HSE06 run on substitutional O on the site of a threefold As with three Ga neighbours, near the interface between HfO2 and GaAs(110), 1.1 Å into GaAs from interface 2, bottom GaAs (110) face / HfO2 (remark: one site in one model) finished: total spin magnetisation in charge state 0 = 0.00 μB, shortest bond length of the O atom, to Ga, charge state 0 = 1.911 Å, IAO partial charge on O (charge state 0) = -0.77 e
r2SCAN run on N_O + H near the interface of amorphous SiO2 on amorphous InGaZnO4, 3.0 Å into the a-InGaZnO4 from interface 1 (remark: one site in one model; a metastable level in HSE06; the glass itself may hold the carrier; the passivant doesn't stay bonded at the defect; the same calculation in HSE06 missed its lab check) finished: (+1/0) charge transition level above the a-InGaZnO4 VBM = 0.75 eV
HSE06 ΔSCF on r2SCAN+rVV10 geometries run on HfO2(-111) (monoclinic, hydroxylated, 2.3 terminal OH nm⁻² + 2.3 bridging OH nm⁻²), C atom (in C9H16HfN2; bonded to 2 H, N and Hf) of the adsorbed product of the step O-Hf(C5H5)(NMe2)2* + O → O-Hf(C5H5)(NMe2)(NMeCH2)* + OH (earlier: HfCp(NMe2)3 binds at O-H and loses NMe2 as HNMe2), θ = 0.76 nm⁻² (remark: not checked against measurements; the product may have lower forms) finished: binding-energy shift of the C 1s photoelectron line from that of C with 3 H and one N as bonded neighbours in the gaseous HfCp(NMe2)3 precursor = -1.10 eV
r2SCAN run on a-In-Ga-O (cation ratio In:Ga = 1:1), In atom (bonded to 5 O; 3.62 Å from the defect) at interstitial H (charge +1; as a hydroxyl; nearest metals Ga at 2.5 Å, In at 2.6 Å, Ga at 2.6 Å, Ga at 2.7 Å and In at 2.8 Å) (remark: not checked against measurements; a learned potential made the glass; includes a lasting rearrangement of the glass; without the cell's charged background, about 0.2 eV higher per unit of positive charge; with the core hole its sign may differ) finished: initial-state In 1s core-level binding energy shift relative to the In average in the defect-free film = 0.46 eV, initial-state contribution to the In 1s binding energy shift, referenced to the same atom with no defect present = 0.04 eV
r2SCAN run on amorphous phase of In-Ga-Zn-O with 2:1:3 cation stoichiometry, Ga atom (bonded to 4 O; 3.69 Å from the defect) at an O vacancy holding two H (charge 0; as two H on metals; the missing O was bonded to 2 In and 2 Zn; nearest metals In at 2.2 Å, In at 2.2 Å, Zn at 2.4 Å, Zn at 3.1 Å and Zn at 3.1 Å) (remark: such values missed their lab check; a learned potential made the glass) finished: nuclear quadrupole coupling constant C_Q of ⁷¹Ga = 8.3 MHz, asymmetry ηQ of the quadrupole coupling tensor = 0.59
r2SCAN+rVV10 run on originally bare GaN(10-10) in which 4.1 N per nm² were replaced by 3 F apiece, removal of one surface atom as GaF3(g), lateral cell area of 0.99 nm² (remark: not checked against measurements; an upper bound) finished: E_removal (easiest site found, any ligands from the surface) = 3.17 eV
r2SCAN run on TiSi2 (space group Cmcm, No. 63), C49 phase (a < c < b setting), shear on the (001) plane in the [100] direction, remaining stress components relaxed to zero (remark: past the first instability in r2SCAN) finished: shortest Si–Si bond length at peak stress among bonds present in the unstrained crystal = 2.36 Å, largest separation of initially neighboring silicon atoms at the highest stress reached = 2.87 Å, smallest titanium–silicon separation at maximum stress between atoms that were neighbours at zero strain = 2.44 Å, maximum Ti–Si bond length at peak stress (bonds as defined in the unstrained crystal) = 2.94 Å
PW6B95-D3(BJ)//ωB97X-D3(BJ) run on exchange reaction Al(CH3)2Cl(g) + SiH2I2(g) → Al(CH3)2I(g) + SiH2ClI(g) (remark: not checked against measurements) finished: activation enthalpy ΔH‡ at 298 K for the singlet pathway from isolated reactants = 31.9 kJ mol⁻¹
r2SCAN+rVV10 run on amorphous InGaZnO4 surface at a coverage of 6.9 OH per nm², surface O atom (bonded to H and In, and to Ga of the adsorbate; donating an H bond to O; 0.3 Å above the adsorbate-free surface's top heavy atom) beside the adsorbed product of the step O-GaEt2* + H2O → O-GaEt(OH)* + C2H6 (earlier: GaEt3 binds at O-H and loses Et as C2H6), θ = 0.86 nm⁻² (remark: one small patch, and a learned potential made the glass; the surface is metastable, as it has a lower form; the product may have lower forms) finished: bond length d(O-H) = 0.98 Å, bond length d(O-In) = 2.20 Å, distance from surface O to the bonded Ga atom of the adsorbate = 1.93 Å, H···O distance as donor D in D–H···O = 1.89 Å
r2SCAN+rVV10 with HSE06 band edges run on Al4Sb3As (space group P-43m, No. 215), Al-site Ir, atomically ordered alloy, growth limit most favourable to defect formation, iridium and aluminum chemical potentials of -1.59 and -0.48 eV, respectively, measured from the elements (remark: not checked against measurements) finished: energy of formation for net charge +2 with the electron chemical potential at the VBM = 2.81 eV, energy of formation for net charge -1 with the electron chemical potential at the VBM = 4.62 eV, energy of formation for net charge -2 with the electron chemical potential at the VBM = 6.16 eV, energy of formation for net charge -3 with the electron chemical potential at the VBM = 8.39 eV
DD-PBE0 on HSE06 geometries run on monoclinic ZrO2 (space group P21/c), N on O's site next to Si on Zr's site, charge +2, spin 1/2, on the O site with 3 Zr at a mean 2.09 Å, about C1 symmetry, nucleus: O with 1 Si at 1.71 Å and 2 Zr at 2.16 to 2.21 Å, 2.38 Å from the atom with the most spin finished: isotropic ¹⁷O hyperfine constant A_iso = -23.1 MHz, ¹⁷O dipolar hyperfine coupling T (A∥ = a_iso + 2T) = -6.86 MHz, nuclear quadrupole coupling constant of ¹⁷O = -3.70 MHz, Voronoi atomic spin population ρ = 0.040 electrons
r2SCAN+rVV10 run on one Se atom on free-standing graphene with a single C vacancy whose 3 rim atoms are replaced by N, at the transition state for passing through (remark: bonds of the sheet break open) finished: membrane deformation energy = 5.79 eV, total spin moment Ms = 1 μB
PBEsol on HSE06 geometries run on alpha-quartz SiO2, Si-site Ir, charge -1, spin 1, about C2 symmetry, nucleus: O with 2 Si at 1.59 to 1.61 Å, 4.35 Å from the atom with the most spin, mean of 2 alike finished: isotropic ¹⁷O hyperfine constant A_iso = -0.93 MHz, ¹⁷O dipolar hyperfine coupling T (A∥ = a_iso + 2T) = -0.21 MHz, nuclear quadrupole coupling constant of ¹⁷O = -5.02 MHz, Voronoi atomic spin population ρ = 0.003 electrons
r2SCAN ΔSCF on HSE06 geometries run on m-HfO2(001) on a-SiO2, O atom (bonded to 2 Si at 1.63 to 1.66 Å with an angle of 118°; 5.2 Å from the defect's centre; 1.2 Å into the amorphous SiO2 from the interface) at an O vacancy (charge 0; 2.5 Å into the monoclinic HfO2 from the interface) in a stack (remark: atoms' shifts narrowly missed their lab check; one small model of the interface; includes this model's interface dipole) finished: O 1s XPS chemical shift from the mean line inside the monoclinic HfO2 layer of the defect-free stack = 1.30 eV
r2SCAN+rVV10//rev-vdW-DF2 run on Ta(CH3)2(NH3)Cl2* decomposition to Ta(CH3)(NH3)Cl2* and CH3* over the N-terminated (10-11) facet of epsilon-TaN (remark: this method puts whole depositions too far uphill) finished: ΔEr (each adsorbed species calculated separately) = -0.91 eV
LAK on r2SCAN geometries run on amorphous phase of In-Ga-Zn-O with 5:1:6 cation stoichiometry, In atom (bonded to 6 O; 3.80 Å from the defect) at an O vacancy with one H 3.2 Å away (charge -1; as H on metal; the missing O was bonded to 1 In, 1 Ga and 1 Zn; the metals nearest to the vacant site are In at 1.7 Å, In at 2.0 Å, In at 2.3 Å, Zn at 2.3 Å and Zn at 3.7 Å) (remark: such values missed their lab check, which had only other elements; a learned potential made the glass; the structure isn't a minimum in HSE06; metals trap two of the electrons, and in HSE06 such forms are almost never as stable as charge +1; the sign means little, as η is near 1) finished: ¹¹⁵In C_Q = 116 MHz
r2SCAN run on AuAl2 (space group Fm-3m), W migration by the vacancy mechanism, on Al's site, paired with a vacancy of Al finished: QTAIM (Bader) net atomic charge of W at the saddle point = 0.45 e, μ(W) at the transition state = 1.59 μB, defect relaxation volume in the saddle-point configuration = 0.7 Å3, nearest tungsten-gold distance at the transition state = 2.58 Å, nearest tungsten-aluminum distance at the transition state = 2.77 Å
G0W0@ωB97X-D3(BJ)//ωB97X-D3(BJ) run on gaseous Zn(dmp)2, name: bis(3-dimethylaminopropyl)zinc (remark: not checked against measurements) finished: binding energy of the occupied level numbered 26 from the HOMO, degenerate sets counted once = 21.7 eV, binding energy of the occupied level numbered 27 from the HOMO, degenerate sets counted once = 23.1 eV, binding energy of the occupied level numbered 28 from the HOMO, degenerate sets counted once = 24.1 eV, binding energy of the occupied level numbered 29 from the HOMO, degenerate sets counted once = 28.8 eV
rev-vdW-DF2//r2SCAN+rVV10 run on H-adsorbed Nb(110) (θ = 19.6 H/nm², initially adsorbate-free surface), reaction 1/2 H2(g) → H(surface), lateral cell area of 0.92 nm² (remark: r2SCAN+rVV10 missed its lab check) finished: average reaction energy from zero to this coverage = -0.76 eV, average reaction energy from 13.0 per nm² to this coverage = -0.44 eV
rev-vdW-DF2 run on CH3OH* dissociation to CH2OH* + H* on CO/Mo(110) with 12.5 CO species/nm², simulation cell of 1.12 nm² in the surface plane finished: d(C–H) at the transition state for the bond being cleaved = 1.57 Å, magnitude of the imaginary frequency at the transition state in the rigid-slab approximation = 756 cm^-1, transition-state net Bader charge of the adsorbate = -0.27 e, ΔZPE‡ (forward) = -0.16 eV
HSE06 run on SiO2 layer on the 4H-SiC(1-100) surface, O atom (bonded to 1 C at 1.18 Å; bonded to the added C; 2.0 Å into the amorphous SiO2 from the interface) at interstitial C (charge -1; spin moment 1 μB; 1.1 Å into the amorphous SiO2 from the interface) in a stack (remark: one small model of the interface; includes a wider rearrangement of the stack; atoms move off their sites) finished: oxygen partial atomic charge (IAO scheme, ground state) = -0.35 e
harmonic transition-state theory on r2SCAN+rVV10//rev-vdW-DF2 run on the reaction CN* → C* + N* on Al/Co-terminated CoAl(110) precovered with 4.4 N per nm², 0.91 nm² cell (remark: the same calculation in rev-vdW-DF2 missed its lab check on clean surfaces' barriers; the surface itself rearranges; the energy of spin polarization is rev-vdW-DF2's; the slab's lower magnetic state isn't used) finished: log10 of the forward rate coefficient in s⁻¹ at 200 °C = -13.1, log10 of the forward rate coefficient in s⁻¹ at 300 °C = -8.5, log10 of the forward rate coefficient in s⁻¹ at 400 °C = -5.3
r2SCAN-D4//ωB97X-D3(BJ) run on reactant complex of the gas-phase oxidative addition CuCp + H2O → CuHCp(OH), singlet state (remark: not checked against measurements) finished: enthalpy minus the summed enthalpies of the isolated reactants, all at 298 K = -94.5 kJ mol⁻¹
HSE06 on r2SCAN+rVV10 geometries run on zinc blende GaN with Li on 16.7% of the cation sites and Nb on 16.7% of the cation sites, stress-free, one quasi-random Ga32Li8Nb8N48 cell (remark: this method missed its lab check) finished: calculated band gap (counting any defect levels) = 1.73 eV